Calculated properties

a-InGaZnO (In:Ga:Zn = 1:2:1), In atom (neighbours O at 2.14, 2.17, 2.19, 2.19 and 2.20 Å; nearest metal Zn at 3.10 Å; 1.94 Å from the defect) at an O vacancy (charge +1; the missing O was bonded to 1 In, 2 Ga and 1 Zn; nearest metals Ga at 1.8 Å, In at 1.9 Å, Ga at 2.5 Å, Zn at 2.6 Å and Ga at 3.8 Å) / HSE06 on r2SCAN geometries (remark: not checked against measurements; a learned potential made the glass; this method's Ga and In couplings were 30 to 70% too small in two measured radicals; the isotropic part lacks core polarization; this form is never the stable one in HSE06) / ¹¹⁵In isotropic hyperfine coupling constant 1049 MHz / smallest-magnitude principal value of the ¹¹⁵In hyperfine tensor 1004 MHz / intermediate-magnitude principal value of the ¹¹⁵In hyperfine tensor 1005 MHz / ¹¹⁵In hyperfine interaction along the principal axis of strongest coupling 1139 MHz
monoclinic HfO2 (P21/c, #14), H_i–O_i, charge +1, at a 3-fold site of O, C1 symmetry, local vibrational mode: the 4th highest of 4, a bend or wag of H across its bond to O / r2SCAN (remark: may lie within the host's longitudinal optical band) / ¹⁶O → ¹⁸O isotope shift of the harmonic frequency for an O atom 0.97 Å from the defect H atom -2.4 cm⁻¹
3C-SiC (F-43m) with N on 3.7% of the Si sites (1.8×10²¹ cm⁻³), periodic array of neutral dopants, at the undoped r2SCAN lattice, site symmetry 3m, no spin-orbit coupling / TASK on r2SCAN geometries (remark: not checked against measurements; one dopant per cell can't show mixed charge states) / number of free carriers each dopant contributes to the host bands 0.00
Al(CH3)3 adsorbate on Ru(0001) / optB88-vdW//rev-vdW-DF2 (remark: the same calculation in rev-vdW-DF2 missed its lab check on binding energies; some starts fell apart, so it may be short-lived) / harmonic-oscillator adsorption free energy at 10 Pa, 200 °C -0.36 eV / harmonic-oscillator adsorption free energy at 10 Pa, 300 °C -0.08 eV / harmonic-oscillator adsorption free energy at 10 Pa, 400 °C 0.21 eV
gaseous Ru(PhEt)(C4H6), name: (butadiene)(ethylbenzene)ruthenium / ωB97X-D3(BJ) / net Hirshfeld charge on the Ru atom 0.32 e / Hirshfeld charge on the ethylbenzene ligand -0.01 e / Hirshfeld charge on the butadiene ligand -0.32 e
Sc_Al–O_N pair at the 180° (11-20) domain wall in wurtzite AlN, the armchair inversion boundary, charge +1, defect at (0.333, 0.667, 0) and (-0.333, 0.333, 0) of the non-polar parent's cell, one defect per 107 Å² of wall, wall moving held flat / r2SCAN+rVV10 (remark: not checked against measurements; uncorrected for its images' field, which can attract the wall) / overall DW propagation barrier across the defect site (easier direction) 2.203 eV / highest overall energy barrier for domain-wall motion past the defect in the harder direction 2.237 eV
SnO2 (P42/mnm) with P on 4.17% of the Sn sites (1.1×10²¹ cm⁻³), periodic array of neutral dopants, at the undoped r2SCAN lattice, no spin-orbit coupling / HSE06 on r2SCAN geometries (remark: this method missed its lab check) / Moss–Burstein shift from rigid-band filling of the pure host to the same electron concentration 1.510 eV / rigid-band electron optical effective mass of the undoped host at equal carrier density 0.386 m0 / unscreened plasma energy of the undoped host in the rigid-band approximation at the same electron concentration 2.03 eV
Ni single atom + V_S(top) in free-standing GaS monolayer, at the transition state for passing through / r2SCAN+rVV10 / distortion energy of the sheet 0.88 eV
melt-quenched amorphous InGaZnO4 (quench rate 3 K/ps), Zn atom (bonded to 4 O; 3.02 Å from the defect) at interstitial H (charge +1; as a hydroxyl; nearest metals Zn at 2.5 Å, Zn at 2.6 Å, In at 2.7 Å, Zn at 2.9 Å and Zn at 3.0 Å) / r2SCAN (remark: such values missed their lab check; a learned potential made the glass) / ⁶⁷Zn quadrupole coupling constant (C_Q) 25.7 MHz / EFG asymmetry parameter η 0.55
B2H6 on a Si(100)-(2×1) slab whose dimer atoms each carry one Cl, coverage 0.85 per nm², intact / r2SCAN+rVV10 / min. nonbonded d(B···Cl), B in adsorbate, Cl in surface 3.39 Å / largest-magnitude change in B-H bond length on adsorption (signed) 0.002 Å
a-InGaZnO (In:Ga:Zn = 4:2:3), O atom (bonded to 2 In and 2 Zn; 3.38 Å from the defect) at interstitial H (charge -1; as H on metal; nearest metals Zn at 1.6 Å, In at 2.1 Å, In at 2.9 Å, In at 3.0 Å and In at 3.1 Å) / HSE06 on r2SCAN geometries (remark: such values missed their lab check; a learned potential made the glass; usually not the lowest form at this charge) / ¹⁷O QCC (C_Q) -1.61 MHz
second transition state in the aqueous cleavage of the Si-N bond of SiCl(OH)2-NHSiH3 (a cluster model of nitride with leftover Cl) by F⁻, 3 further explicit waters, etchant at 1 mol/L, associative path; at this point: Si-N breaks and 2 H transfers / B3LYP-D4/C-PCM / Si-N bond distance (bond to the leaving group) 1.949 Å / unsigned wavenumber of the imaginary mode 726 cm⁻¹
bare Cu(111), reaction MoCl5 → MoCl4* + Cl* at a full inhibitor layer of butylphosphonic acid (bound by BuPO3H2 → PC4H10O3* + ½ H2; 5.4 per nm²), 1.48 nm² cell / rev-vdW-DF2//r2SCAN+rVV10 (remark: not checked against measurements; a higher saddle may lie on the way; a lower path may exist; from a constrained structure, not a true saddle; the inhibitors move aside, over an unknown barrier; the top may be a constrained point on the way into the layer) / TS energy relative to separated reactants 2.62 eV / increase in TS energy caused by the inhibitor, relative to the uninhibited surface, each at its best site 5.01 eV
isolated system of one neutral calcium atom and one neutral copper atom, lowest electronic state found, spin-unrestricted / scalar-relativistic r2SCAN / expectation value of the S² operator with the atoms 0.2 Å apart 8.76 / expectation value of the S² operator with the atoms 0.25 Å apart 0.75 / expectation value of the S² operator with the atoms 0.3 Å apart 0.75 / expectation value of the S² operator with the atoms 0.35 Å apart 0.75 / expectation value of the S² operator with the atoms 0.4 Å apart 0.75 / expectation value of the S² operator with the atoms 0.45 Å apart 0.77
C14 Be2W, r2SCAN structure / PBEsol + Boltzmann transport with a constant mean free path (remark: not checked against measurements) / Δρ⊥/ρ0 (orbital, averaged over three axes, Bλ = 100 T·nm) 3.0 % / Δρ⊥/ρ0 (orbital, averaged over three axes, Bλ = 1000 T·nm) 76 % / three-axis-averaged longitudinal orbital magnetoresistance at Bλ = 100 T·nm 1.5 % / three-axis-averaged longitudinal orbital magnetoresistance at Bλ = 1000 T·nm 25 %
one ruthenium atom on an unsupported 1H-WSe2 monolayer with two neighbouring columns of selenium removed, where it lands, in a periodic sheet of 77 atoms / r2SCAN+rVV10 / highest occupied molecular orbital (HOMO) energy with respect to the vacuum on the atom's side of the sheet -5.04 eV / lowest unoccupied eigenvalue aligned to the electrostatic vacuum potential on the atom's side -4.48 eV